Simulation summary

Calculations on Ag2GeS2Se2Zn (Fmm2, orthorhombic) with mBEEF yield a theoretical Eg (direct) of 0.600 eV. Calculations on Mg2Cd5S5Se2 (Cm) with PBEsol yield a theoretical Eg (direct) of 1.185 eV. With rVV10, we obtain for C2N4O4S3 (C2/c, monoclinic) a theoretical Eg (direct) of 1.548 eV. With GW (G₀W₀@r2SCAN), we obtain for Bi2O6PbSn (R3, rhombohedral) a theoretical Eg (direct) of 3.018 eV. Calculations on CsS2Sc (P6_3/mmc, hexagonal) (at p = 1 GPa) with PBEsol yield a theoretical Eg (direct) of 2.465 eV. With r2SCAN0+SOC, we obtain for NiOs2PdSn4Ta4 (I-4, tetragonal) ((001) plane strained biaxially by +3%) a theoretical Eg (direct) of 1.926 eV. Calculations on Ba2O9Sn3Sr (C2/m, monoclinic) (lattice fixed to that of Ba2SrTi3O9) with PBE0 yield a theoretical Eg (direct) of 5.227 eV. Calculations on K3AlF6 (I4/m) (on the lattice of Rb3AlF6) with r²SCAN yield a theoretical Eg (direct) of 6.900 eV. Calculations on Ag5LaSe4 (C2/m, monoclinic) ((100) plane strained biaxially by -1.6%) with HSE06 yield a theoretical Eg (direct) of 0.465 eV. Calculations on Al2S5SeZn3 (R3, rhombohedral) ((0001) plane strained biaxially by +2%) with HSE06 yield a theoretical Eg (direct) of 3.271 eV, a median optical excitation energy of 7.614 eV, an E_strained − E_unstrained of 4.777 meV atom⁻¹ and an average in-plane stress (tensile positive) of 1.879 GPa. With GW (G₀W₀@r2SCAN), we obtain for Ge3Se5Sn3Te (P4mm, tetragonal) ((001) plane strained biaxially by -0.8%) a theoretical Eg (direct) of 0.442 eV. Calculations on YScCu2O2Se2 (P4mm) with HSE12s yield a theoretical Eg (direct) of 2.482 eV.